Calculated properties

Crystal & System & Method & Remark & Result \\
\hline
wet-chemical oxidation of the Si-Ge bond in SiGe (Si(OH)3-GeH3 cluster) by F⁻-containing aqueous H2O2 & 3 further explicit waters, etchant at 1 mol/L, its parts already together, an alternative to the lowest path found, multistep oxidation & LC-ωPBE-D3(BJ)/SMD//B3LYP-D4 & this method missed its lab check; ωB97M-V's barriers for Ge and SiGe are far above those from measured etch rates & ΔG‡(25 °C, largest rise from reactants or any earlier minimum) 89.2 kJ/mol \\
attack of HCl on Sn(CH3)2(OH)-OSn(OH)2CH3 (a cluster representing a tin-oxo resist) that breaks the Sn–O bond in water & 3 further explicit waters, etchant at 1 mol/L, its parts already together, a path on which the metal first binds the new group & PBE0-D3(BJ)/SMD//B3LYP-D4 & this method missed its lab check; the vibrations don't confirm a saddle; a lower path may exist; the metal has fewer neighbors than in many solids, so may react far more easily than its film; the metal may hold too few waters; ωB97M-V's barriers on metals are below measured ones; forms with a further bridge, which can be much lower, were left out & ΔG‡(25 °C, largest rise from reactants or any earlier minimum) 19.9 kJ/mol; log10 of the pseudo-first-order Eyring rate constant per bond in s⁻¹ at 25 °C and 1 mol/L preassociated etchant 9.3 \\
aqueous reaction between HF and Si(OH)3-CH2SiH3 (a cluster analogue of SiC or SiCO) that breaks the Si–C linkage & 3 further explicit waters, etchant at 1 mol/L, a second alternative to the lowest path found, direct path with no adduct & LC-ωPBE-D3(BJ)/SMD//B3LYP-D4 & this method missed its lab check & ΔG‡(25 °C, largest rise from reactants or any earlier minimum) 172.2 kJ/mol \\
cleavage of the Sc–N bond by HCl in water for the ScF2(H2O)-NHSc(OH)2(H2O) cluster model of ScN & 3 further explicit waters, etchant at 1 mol/L, its parts already together, a path on which the metal first binds the new group & r2SCAN-D4/SMD//B3LYP-D4 & this method missed its lab check; the metal has fewer neighbors than in many solids, so may react far more easily than its film; the metal may hold too few waters; ωB97M-V's barriers on metals are below measured ones; forms with a further bridge, which can be much lower, were left out & ΔG‡(25 °C, largest rise from reactants or any earlier minimum) 46.7 kJ/mol; log10 of the pseudo-first-order Eyring rate constant per bond in s⁻¹ at 25 °C and 1 mol/L preassociated etchant 4.6 \\
cleavage of the Ta–O bond by H3PO4 in water for the TaO(OH)2-OTaO(OH)2 cluster model of Ta2O5 & 6 further explicit waters, etchant at 1 mol/L, a path on which the metal first binds the new group & ωB97M-V/SMD//B3LYP-D4 & this method missed its lab check; the metal has fewer neighbors than in many solids, so may react far more easily than its film; the metal may hold too few waters; ωB97M-V's barriers on metals are below measured ones; forms with a further bridge, which can be much lower, were left out & ΔG‡(25 °C, largest rise from reactants or any earlier minimum) 66.7 kJ/mol; lg(k/s⁻¹) per bond from Eyring theory at 25 °C and c(etchant) = 1 mol/L 1.1 \\
cleavage of the In–N bond by H3PO4 in water for the InCl2(H2O)-NHIn(OH)2(H2O) cluster model of InN & 3 further explicit waters, etchant at 1 mol/L, a path on which the metal first binds the new group & ωB97M-V/SMD//B3LYP-D4 & this method missed its lab check; the metal has fewer neighbors than in many solids, so may react far more easily than its film; the metal may hold too few waters; ωB97M-V's barriers on metals are below measured ones; forms with a further bridge, which can be much lower, were left out & ΔG‡(25 °C, largest rise from reactants or any earlier minimum) 71.9 kJ/mol; lg(k/s⁻¹) per bond from Eyring theory at 25 °C and c(etchant) = 1 mol/L 0.2 \\
the aqueous cleavage of the Ge-Ge bond of GeH2-Ge on an edge of a ten-atom cage cut from germanium and capped with H, as on a (100) face (a cluster model of germanium) by water & 3 further explicit waters, in pure water, an alternative to the lowest path found, direct path with no adduct & ωB97M-V/SMD//B3LYP-D4 & this method missed its lab check; rough, as a constrained structure stands in for a saddle; ωB97M-V's barriers for Ge and SiGe are far above those from measured etch rates & ΔG‡(25 °C, largest rise from reactants or any earlier minimum) 164.9 kJ/mol \\
NH3-induced Si–Si bond scission in the silicon model cluster Si(SiH3)2(OH)–SiH3 in the aqueous phase & 3 further explicit waters, etchant at 1 mol/L, an alternative to the lowest path found, direct path with no adduct & ωB97M-V/SMD//B3LYP-D4 & this method missed its lab check & ΔG‡(25 °C, largest rise from reactants or any earlier minimum) 117.5 kJ/mol \\
Si-Si bond cleavage in SiH2(SiH3)-SiH3 (a cluster model of silicon) by OH⁻ in aqueous solution & 4 further explicit waters, etchant at 1 mol/L, associative path & DLPNO-CCSD(T)/CBS//B3LYP-D4 plus ωB97M-V/SMD solvation & this method missed its lab check & ΔG‡(25 °C, largest rise from reactants or any earlier minimum) 58.8 kJ/mol; lg(k/s⁻¹) per bond from Eyring theory at 25 °C and c(etchant) = 1 mol/L 2.5 \\
reaction of the HF2⁻ anion with Ga(OH)2(H2O)–NHGa(OH)2(H2O) (model compound for GaN) that cleaves the Ga–N linkage in water & 3 further explicit waters, etchant at 1 mol/L, a path on which the metal first binds the new group & r2SCAN-D4/SMD//B3LYP-D4 & this method missed its lab check; the metal has fewer neighbors than in many solids, so may react far more easily than its film; the metal may hold too few waters; ωB97M-V's barriers on metals are below measured ones; forms with a further bridge, which can be much lower, were left out & ΔG‡(25 °C, largest rise from reactants or any earlier minimum) 55.8 kJ/mol; lg(k/s⁻¹) per bond from Eyring theory at 25 °C and c(etchant) = 1 mol/L 3.0 \\
the aqueous cleavage of the Al-N bond of AlCl2(H2O)-NHAl(OH)2(H2O) (a cluster model of AlN) by F⁻ & 3 further explicit waters, etchant at 1 mol/L, a path on which the metal first binds the new group & ωB97M-V/SMD//B3LYP-D4 & this method missed its lab check; the metal has fewer neighbors than in many solids, so may react far more easily than its film; the metal may hold too few waters; ωB97M-V's barriers on metals are below measured ones; forms with a further bridge, which can be much lower, were left out & ΔG‡(25 °C, largest rise from reactants or any earlier minimum) 58.0 kJ/mol; lg(k/s⁻¹) per bond from Eyring theory at 25 °C and c(etchant) = 1 mol/L 2.6 \\
wet-chemical Si-H bond oxidation by aqueous H2O2 in a Si(SiH3)3-H cluster representing silicon & no further explicit waters, etchant at 1 mol/L, one-step oxidation & LC-ωPBE-D3(BJ)/SMD//B3LYP-D4 & this method missed its lab check; a closed shell was kept, though an open one is lower; B3LYP-D4 and ωB97M-V disagree, so the saddle may be misplaced & ΔG‡(25 °C, largest rise from reactants or any earlier minimum) 210.6 kJ/mol; lg(k/s⁻¹) per bond from Eyring theory at 25 °C and c(etchant) = 1 mol/L -24.1 \\
reaction of the HF2⁻ anion with Si(GeH3)(SiH3)(OH)–GeH3 (model compound for SiGe) that cleaves the Si–Ge linkage in water & 3 further explicit waters, etchant at 1 mol/L, associative path & ωB97M-V/SMD//B3LYP-D4 & this method missed its lab check; ωB97M-V's barriers for Ge and SiGe are far above those from measured etch rates & ΔG‡(25 °C, largest rise from reactants or any earlier minimum) 56.5 kJ/mol; lg(k/s⁻¹) per bond from Eyring theory at 25 °C and c(etchant) = 1 mol/L 2.9; log_10 of the per-bond second-order Eyring rate constant (M⁻¹ s⁻¹) at 25 °C in the dilute limit 2.9 \\
aqueous cleavage of the Ti-N bond of Ti(OH)3-NHTi(OH)3 (a cluster model of the oxidised surface of a nitride of Ti) by HF2⁻ with NH4⁺ & 3 further explicit waters, etchant at 1 mol/L, its parts already together, a path on which the metal first binds the new group & r2SCAN-D4/SMD//B3LYP-D4 & this method missed its lab check; rough, as its top isn't a saddle; the metal has fewer neighbors than in many solids, so may react far more easily than its film; the metal may hold too few waters; ωB97M-V's barriers on metals are below measured ones; forms with a further bridge, which can be much lower, were left out & ΔG‡(25 °C, largest rise from reactants or any earlier minimum) 23.2 kJ/mol \\
wet-etch step in which HF2⁻(aq) breaks the Si-Si bond of SiF3-Si(SiH3)(GeH3)2 (cluster model of SiGe) & 3 further explicit waters, etchant at 1 mol/L, associative path & LC-ωPBE-D3(BJ)/SMD//B3LYP-D4 & this method missed its lab check; a lower path may exist & ΔG‡(25 °C, largest rise from reactants or any earlier minimum) 58.1 kJ/mol; lg(k/s⁻¹) per bond from Eyring theory at 25 °C and c(etchant) = 1 mol/L 2.6 \\
aqueous cleavage of the Si-Si bond of SiF3-SiH2PH2 (a cluster model of phosphorus-doped silicon) by water & 3 further explicit waters, in pure water, associative path & PBE0-D3(BJ)/SMD//B3LYP-D4 & this method missed its lab check & ΔG‡(25 °C, largest rise from reactants or any earlier minimum) 86.8 kJ/mol; lg(k/s⁻¹) per bond from Eyring theory in pure H2O at 25 °C -2.4 \\
SiH2(OH)–AsH2 cluster model of As-doped silicon with its Si–As bond cleaved by NH2O⁻ in aqueous solution & 3 further explicit waters, etchant at 1 mol/L, associative path & DLPNO-CCSD(T)/CBS//B3LYP-D4 plus ωB97M-V/SMD solvation & this method missed its lab check & ΔG‡(25 °C, largest rise from reactants or any earlier minimum) 39.0 kJ/mol; lg(k/s⁻¹) per bond from Eyring theory at 25 °C and c(etchant) = 1 mol/L 6.0 \\
the aqueous cleavage of the Sn-O bond of SnF3-OSi(OH)3 (a cluster model of a silicate of Sn) by HF & 3 further explicit waters, etchant at 1 mol/L, a path on which the metal first binds the new group & r2SCAN-D4/SMD//B3LYP-D4 & this method missed its lab check; the metal has fewer neighbors than in many solids, so may react far more easily than its film; the metal may hold too few waters; ωB97M-V's barriers on metals are below measured ones; forms with a further bridge, which can be much lower, were left out & ΔG‡(25 °C, largest rise from reactants or any earlier minimum) 55.1 kJ/mol; lg(k/s⁻¹) per bond from Eyring theory at 25 °C and c(etchant) = 1 mol/L 3.1 \\
attack of H3PO4(aq) that breaks the Si–N bond of Si(NH2)2(OH)-NHSiH3 (a cluster representing silicon nitride) & 6 further explicit waters, etchant at 1 mol/L, an alternative to the lowest path found, associative path & LC-ωPBE-D3(BJ)/SMD//B3LYP-D4 & this method missed its lab check; rough, as a constrained structure stands in for a saddle; ωB97M-V's Si-N barriers are far below those from measured etch rates & ΔG‡(25 °C, largest rise from reactants or any earlier minimum) 61.9 kJ/mol \\
the aqueous cleavage of the Si-Si bond of SiF3-SiH(SiH3)2 (a cluster model of silicon) by F⁻ & 3 further explicit waters, etchant at 1 mol/L, associative path & ωB97M-V/SMD//B3LYP-D4 & this method missed its lab check & ΔG‡(25 °C, largest rise from reactants or any earlier minimum) 53.8 kJ/mol; lg(k/s⁻¹) per bond from Eyring theory at 25 °C and c(etchant) = 1 mol/L 3.4 \\
the aqueous oxidation of the Ge-Ge bond of Ge(OGeH3)3-GeH3 (a cluster model of germanium under its native oxide) by HO2⁻ & 3 further explicit waters, etchant at 1 mol/L, multistep oxidation & ωB97M-V/SMD//B3LYP-D4 & this method missed its lab check; probably too high, as this functional overestimates saddles with a long O-O bond; ωB97M-V's barriers for Ge and SiGe are far above those from measured etch rates & ΔG‡(25 °C, largest rise from reactants or any earlier minimum) 76.4 kJ/mol; lg(k/s⁻¹) per bond from Eyring theory at 25 °C and c(etchant) = 1 mol/L -0.6; log_10 of the per-bond second-order Eyring rate constant (M⁻¹ s⁻¹) at 25 °C in the dilute limit -0.6 \\
aqueous-phase Hf–O bond scission in the cluster model Hf(OH)3–OY(OH)2(H2O) of doped or mixed HfO2, etchant OH⁻ & 3 further explicit waters, etchant at 1 mol/L, hydrolysis & ωB97M-V/SMD//B3LYP-D4 & this method missed its lab check; the metal has fewer neighbors than in many solids, so may react far more easily than its film; the metal may hold too few waters; ωB97M-V's barriers on metals are below measured ones; forms with a further bridge, which can be much lower, were left out & ΔG‡(25 °C, largest rise from reactants or any earlier minimum) 64.5 kJ/mol; lg(k/s⁻¹) per bond from Eyring theory at 25 °C and c(etchant) = 1 mol/L 1.5 \\
the aqueous cleavage of the Zn-O bond of Zn(OH)(H2O)2-OGa(OH)2(H2O) (a cluster model of an oxide of In, Ga, Zn or Sn, such as IGZO or ITO) by HF2⁻ & 3 further explicit waters, etchant at 1 mol/L, a path on which the metal first binds the new group & LC-ωPBE-D3(BJ)/SMD//B3LYP-D4 & this method missed its lab check; another path, with a much lower barrier, may be taken instead; rough, as its top isn't a saddle; the metal has fewer neighbors than in many solids, so may react far more easily than its film; the metal may hold too few waters; ωB97M-V's barriers on metals are below measured ones; forms with a further bridge, which can be much lower, were left out & ΔG‡(25 °C, largest rise from reactants or any earlier minimum) 22.4 kJ/mol; lg(k/s⁻¹) per bond from Eyring theory at 25 °C and c(etchant) = 1 mol/L 8.9 \\
the aqueous cleavage of the Si-N bond of SiCl(OH)2-NHSiH3 (a cluster model of nitride with leftover Cl) by H2PO4⁻ & 3 further explicit waters, etchant at 1 mol/L, associative path & ωB97M-V/SMD//B3LYP-D4 & this method missed its lab check; ωB97M-V's Si-N barriers are far below those from measured etch rates & ΔG‡(25 °C, largest rise from reactants or any earlier minimum) 29.6 kJ/mol; lg(k/s⁻¹) per bond from Eyring theory at 25 °C and c(etchant) = 1 mol/L 7.6; log_10 of the per-bond second-order Eyring rate constant (M⁻¹ s⁻¹) at 25 °C in the dilute limit 7.7 \\
aqueous cleavage of the Si-O bond of Si(OH)3-OGe(OH)3 (a cluster model of SiGe's oxide) by HF with HCl & 3 further explicit waters, etchant at 1 mol/L, its parts already together, associative path & PBE0-D3(BJ)/SMD//B3LYP-D4 & this method missed its lab check & ΔG‡(25 °C, largest rise from reactants or any earlier minimum) 55.2 kJ/mol; log10 of the pseudo-first-order Eyring rate constant per bond in s⁻¹ at 25 °C and 1 mol/L preassociated etchant 3.1 \\
the aqueous cleavage of the Si-Si bond of SiF3-SiH2BH3⁻ (a cluster model of boron-doped silicon) by OH⁻ & 3 further explicit waters, etchant at 1 mol/L, associative path & ωB97M-V/C-PCM//B3LYP-D4 & this method missed its lab check; continuum solvation is poor at so high a charge & ΔG‡(25 °C, largest rise from reactants or any earlier minimum) 124.2 kJ/mol; lg(k/s⁻¹) per bond from Eyring theory at 25 °C and c(etchant) = 1 mol/L -9.0 \\
Si–Cl bond scission by OH⁻(aq) in the Si(SiH3)3–Cl cluster representing a halogen-etched Si surface & 3 further explicit waters, etchant at 1 mol/L, direct path with no adduct & ωB97M-V/SMD//B3LYP-D4 & this method missed its lab check & ΔG‡(25 °C, largest rise from reactants or any earlier minimum) 34.1 kJ/mol; lg(k/s⁻¹) per bond from Eyring theory at 25 °C and c(etchant) = 1 mol/L 6.8; log_10 of the per-bond second-order Eyring rate constant (M⁻¹ s⁻¹) at 25 °C in the dilute limit 6.8 \\
reaction of the NH2O⁻ anion with Si(GeH3)3–GeH3 (model compound for SiGe) that cleaves the Si–Ge linkage in water & 3 further explicit waters, etchant at 1 mol/L, associative path & r2SCAN-D4/SMD//B3LYP-D4 & this method missed its lab check; ωB97M-V's barriers for Ge and SiGe are far above those from measured etch rates & ΔG‡(25 °C, largest rise from reactants or any earlier minimum) 70.4 kJ/mol; lg(k/s⁻¹) per bond from Eyring theory at 25 °C and c(etchant) = 1 mol/L 0.5 \\
the aqueous oxidation of the Si-Si bond of SiH3-SiH3 (a cluster model of silicon) by HO2⁻ & 4 further explicit waters, etchant at 1 mol/L, an alternative to the lowest path found, multistep oxidation & ωB97M-V/SMD//B3LYP-D4 & this method missed its lab check & ΔG‡(25 °C, largest rise from reactants or any earlier minimum) 60.0 kJ/mol \\
Si–N bond cleavage in Si(OH)3-NHSi(OH)3 (a silicon nitride cluster model) by OH⁻ with N(CH3)4⁺ in aqueous solution & 3 further explicit waters, etchant at 1 mol/L, its parts already together, associative path & PBE0-D3(BJ)/SMD//B3LYP-D4 & this method missed its lab check; ωB97M-V's Si-N barriers are far below those from measured etch rates & ΔG‡(25 °C, largest rise from reactants or any earlier minimum) 53.7 kJ/mol; log10 of the pseudo-first-order Eyring rate constant per bond in s⁻¹ at 25 °C and 1 mol/L preassociated etchant 3.4 \\
aqueous Y(OH)2(H2O)-OY(OH)2(H2O) + H2O2 reaction (Y–O cleaved, etchant O–O bond preserved, Y2O3 cluster model) & 3 further explicit waters, etchant at 1 mol/L, an alternative to the lowest path found, a path on which the metal first binds the new group & LC-ωPBE-D3(BJ)/SMD//B3LYP-D4 & this method missed its lab check; the metal has fewer neighbors than in many solids, so may react far more easily than its film; the metal may hold too few waters; ωB97M-V's barriers on metals are below measured ones; forms with a further bridge, which can be much lower, were left out & ΔG‡(25 °C, largest rise from reactants or any earlier minimum) 46.9 kJ/mol \\
NH3-aided hydrolytic Si-O bond rupture in Si(OH)3-OGe(OH)3 in water, a cluster model of SiGe's oxide & 3 further explicit waters, etchant at 1 mol/L, associative path & r2SCAN-D4/SMD//B3LYP-D4 & this method missed its lab check & ΔG‡(25 °C, largest rise from reactants or any earlier minimum) 57.7 kJ/mol; lg(k/s⁻¹) per bond from Eyring theory at 25 °C and c(etchant) = 1 mol/L 2.7 \\